Calculated properties

Q: What does GGA-PBE give for tetragonal zircon bismuth vanadate [I41/amd]?
A: The electron effective mass is 1.24 m_e.

Task: estimate the GGA-PBE result for AlSc3O6 [R3] (+3% axial strain along [0001] at fixed cross-section) (remark: doubtful).
Answer: electron effective mass 2.65 m_e

Task: estimate the AM05 result for lanthanum scandate (LaScO3) [P3m1] (at 4 GPa).
Answer: electron effective mass 1.05 m_e

Q: What does vdW-DF-C09 give for cubic perovskite lead metastannate (+2% axial strain along [001] at fixed cross-section)?
A: The electron effective mass is 0.21 m_e.

Q: What does GFN1-xTB (tight binding) give for Mo2S3Se [C2/m]?
A: The electron effective mass is 1.06 m_e.

Q: What does GGA-PBEsol give for SrMgZnN2 [P2/c]?
A: The electron effective mass is 0.14 m_e.

Task: estimate the r²SCAN result for InGa4AlN6 [P3m1].
Answer: electron effective mass 0.19 m_e

Q: What does GGA-PBEsol give for K2PO3F [Pnma] (+1.2% uniaxial strain along [100])?
A: The electron effective mass is 0.53 m_e.

Task: estimate the r²SCAN result for GeSi7C8 [Pm] (at the lattice parameters of SnSi7C8).
Answer: electron effective mass 0.32 m_e

Q: What does DFT-LDA give for InAlZnO4 [R3m] ((0001)-plane biaxial strain: +2%, cell clamped out of plane)?
A: The electron effective mass is 0.23 m_e.

Q: What does DFT-LDA give for Si2CGe [I-42d]?
A: The electron effective mass is 0.24 m_e.

Q: What does GGA-PBEsol give for Sn3Ge3N8 [Pm] (biaxially strained by -1% in the (001) plane)?
A: The electron effective mass is 0.17 m_e.